amorphous 4:1:1 indium-gallium-zinc oxide, In atom (bonded to 6 O; to 5 O without the defect; 2.67 Å from the defect) at interstitial H (charge +1; as a hydroxyl; nearest metals Ga at 2.7 Å, In at 2.7 Å, In at 2.8 Å, In at 2.9 Å and In at 3.0 Å) | LAK on r2SCAN geometries (remark: such values missed their lab check, which had only other elements; a learned potential made the glass; includes a lasting rearrangement of the glass) | ¹¹⁵In quadrupolar coupling constant C_Q: 235 MHz
amorphous 2:3:1 indium-gallium-zinc oxide, In atom (bonded to 5 O; 2.70 Å from the defect) at interstitial H (charge +1; as a hydroxyl; nearest metals Zn at 2.5 Å, Ga at 2.6 Å, In at 2.6 Å, In at 2.7 Å and In at 2.7 Å) | r2SCAN (remark: such values missed their lab check, which had only other elements; a learned potential made the glass) | ¹¹⁵In quadrupolar coupling constant C_Q: 116 MHz | η (EFG): 0.31
amorphous 1:4:1 indium-gallium-zinc oxide, In atom (with a share of the trapped electrons; neighbours O at 2.15, 2.18, 2.22 and 2.24 Å; nearest metal Zn at 2.84 Å; 1.71 Å from the defect) at an O vacancy (charge 0; the missing O was bonded to 1 In, 1 Ga and 2 Zn; nearest metals Zn at 1.7 Å, In at 1.7 Å, Zn at 1.8 Å, Ga at 2.4 Å and Ga at 3.6 Å) | HSE06 on r2SCAN geometries (remark: such values missed their lab check, which had only other elements; a learned potential made the glass) | ¹¹⁵In quadrupolar coupling constant C_Q: 160 MHz | η (EFG): 0.49
non-crystalline In-Zn oxide of metal composition In:Zn = 2:1, In atom (with a share of the trapped electrons; neighbours O at 2.08, 2.41, 2.41 and 2.45 Å; nearest metal In at 3.04 Å; 1.54 Å from the defect) at an O vacancy with one H 2.7 Å away (charge -1; as H on metal; the missing O was bonded to 3 In and 1 Zn; the metals nearest to the vacant site are In at 1.5 Å, In at 2.1 Å, Zn at 2.2 Å, In at 2.4 Å and In at 3.7 Å) | r2SCAN (remark: such values missed their lab check, which had only other elements; a learned potential made the glass; it may ionize in a larger cell; metals trap two of the electrons, and in HSE06 such forms are almost never as stable as charge +1) | ¹¹⁵In quadrupolar coupling constant C_Q: -429 MHz | η (EFG): 0.11
non-crystalline In-Ga oxide of metal composition In:Ga = 2:1, In atom (bonded to 6 O; 3.92 Å from the defect) at an O vacancy holding two H (charge 0; as two H on metals; the missing O was bonded to 2 In and 2 Ga; nearest metals In at 1.9 Å, Ga at 2.1 Å, In at 2.1 Å, Ga at 2.9 Å and Ga at 3.4 Å) | LAK on r2SCAN geometries (remark: such values missed their lab check, which had only other elements; a learned potential made the glass; includes a lasting rearrangement of the glass) | ¹¹⁵In quadrupolar coupling constant C_Q: 206 MHz
amorphous 10:1:1 indium-gallium-zinc oxide, In atom (bonded to 5 O; 3.80 Å from the defect) at an O vacancy holding two H (charge 0; as two H on metals; the missing O was bonded to 2 Ga and 1 Zn; nearest metals Ga at 1.6 Å, Ga at 2.1 Å, Zn at 2.1 Å, Ga at 3.2 Å and In at 3.5 Å) | r2SCAN (remark: such values missed their lab check, which had only other elements; a learned potential made the glass; includes a lasting rearrangement of the glass) | ¹¹⁵In quadrupolar coupling constant C_Q: 276 MHz | η (EFG): 0.14
amorphous InGaZnO4, In atom (bonded to 5 O; to 6 O without the defect; 3.03 Å from the defect) at an O vacancy with one H 3.5 Å away (charge -1; as H on metal; the missing O was bonded to 3 In and 1 Zn; the metals nearest to the vacant site are Zn at 1.5 Å, Zn at 1.7 Å, Zn at 1.8 Å, Zn at 2.4 Å and Zn at 3.2 Å) | r2SCAN (remark: such values missed their lab check, which had only other elements; a learned potential made the glass; metals trap two of the electrons, and in HSE06 such forms are almost never as stable as charge +1; includes a lasting rearrangement of the glass) | ¹¹⁵In quadrupolar coupling constant C_Q: -252 MHz | η (EFG): 0.82
amorphous In2O3, In atom (bonded to 6 O; 3.56 Å from the defect) at an O vacancy (charge +2; the missing O was bonded to 3 In; nearest metals In at 2.0 Å, In at 2.1 Å, In at 2.2 Å, In at 3.4 Å and In at 3.6 Å) | LAK on r2SCAN geometries (remark: such values missed their lab check, which had only other elements; a learned potential made the glass) | ¹¹⁵In quadrupolar coupling constant C_Q: -154 MHz
amorphous In-Zn oxide (In:Zn = 1:3), In atom (bonded to 4 O; to 5 O without the defect; 2.11 Å from the defect) at an O vacancy with one H 3.0 Å away (charge -1; as H on metal; the missing O was bonded to 1 In and 3 Zn; the metals nearest to the vacant site are Zn at 1.4 Å, Zn at 1.5 Å, In at 2.1 Å, Zn at 2.5 Å and Zn at 3.2 Å) | HSE06 on r2SCAN geometries (remark: such values missed their lab check, which had only other elements; a learned potential made the glass; it may ionize in a larger cell; metals trap two of the electrons, and in HSE06 such forms are almost never as stable as charge +1) | ¹¹⁵In quadrupolar coupling constant C_Q: -179 MHz
non-crystalline In-Ga oxide of metal composition In:Ga = 3:1, In atom (bonded to 4 O; to 5 O without the defect; 2.99 Å from the defect) at interstitial H (charge -1; as a hydroxyl; nearest metals In at 2.5 Å, In at 2.6 Å, In at 2.8 Å, In at 3.0 Å and In at 3.3 Å) | HSE06 on r2SCAN geometries (remark: such values missed their lab check, which had only other elements; a learned potential made the glass; it may ionize in a larger cell; metals trap two of the electrons, and in HSE06 such forms are almost never as stable as charge +1) | ¹¹⁵In quadrupolar coupling constant C_Q: -128 MHz
amorphous In-Zn oxide (In:Zn = 5:1), In atom (bonded to 6 O at 2.12 to 2.34 Å) (the 3rd highest in coupling of 3 such), defect-free, quenched sample 4 | r2SCAN (remark: such values missed their lab check, which had only other elements; a learned potential made the glass; the sign means little, as η is near 1) | ¹¹⁵In quadrupolar coupling constant C_Q: -182 MHz | η (EFG): 0.94
amorphous 2:1:1 indium-gallium-zinc oxide, In atom (bonded to 6 O; 3.65 Å from the defect) at an O vacancy (charge +2; the missing O was bonded to 2 In and 1 Ga; nearest metals In at 2.0 Å, In at 2.3 Å, Ga at 2.5 Å, In at 3.1 Å and In at 3.4 Å) | HSE06 on r2SCAN geometries (remark: such values missed their lab check, which had only other elements; a learned potential made the glass; includes a lasting rearrangement of the glass) | ¹¹⁵In quadrupolar coupling constant C_Q: 118 MHz
amorphous In-Ga-Zn oxide (In:Ga:Zn = 3:1:1), In atom (bonded to 5 O; 3.95 Å from the defect) at an O vacancy (charge +2; the missing O was bonded to 4 In; nearest metals In at 2.2 Å, In at 2.4 Å, In at 2.5 Å, In at 2.8 Å and Zn at 3.3 Å) | r2SCAN (remark: such values missed their lab check, which had only other elements; a learned potential made the glass; includes a lasting rearrangement of the glass) | ¹¹⁵In quadrupolar coupling constant C_Q: -335 MHz | η (EFG): 0.62
amorphous In-Zn oxide (In:Zn = 1:5), In atom (with a share of the trapped electrons; neighbours O at 2.15, 2.22, 2.25 and 2.49 Å; nearest metal Zn at 2.61 Å; 2.44 Å from the defect) at an O vacancy holding one H (charge -1; as H on metal; the missing O was bonded to 2 In and 2 Zn; nearest metals Zn at 1.8 Å, In at 2.3 Å, In at 2.4 Å, Zn at 2.7 Å and Zn at 3.6 Å) | LAK on r2SCAN geometries (remark: such values missed their lab check, which had only other elements; a learned potential made the glass; it may ionize in a larger cell; metals trap two of the electrons, and in HSE06 such forms are almost never as stable as charge +1) | ¹¹⁵In quadrupolar coupling constant C_Q: -339 MHz | η (EFG): 0.59
non-crystalline In-Zn oxide of metal composition In:Zn = 1:2, In atom (bonded to 5 O; to 6 O without the defect; 2.51 Å from the defect) at an O vacancy holding one H (charge +1; as H on metal; the missing O was bonded to 3 In and 2 Zn; nearest metals Zn at 1.9 Å, In at 2.1 Å, In at 2.5 Å, In at 2.7 Å and Zn at 2.7 Å) | HSE06 on r2SCAN geometries (remark: such values missed their lab check, which had only other elements; a learned potential made the glass) | ¹¹⁵In quadrupolar coupling constant C_Q: -227 MHz
amorphous 3:2:1 indium-gallium-zinc oxide, In atom (bonded to 5 O; 3.50 Å from the defect) at interstitial H (charge +1; as a hydroxyl; nearest metals Zn at 2.3 Å, In at 2.4 Å, In at 2.6 Å, In at 2.7 Å and In at 3.5 Å) | r2SCAN (remark: such values missed their lab check, which had only other elements; a learned potential made the glass) | ¹¹⁵In quadrupolar coupling constant C_Q: -205 MHz | η (EFG): 0.85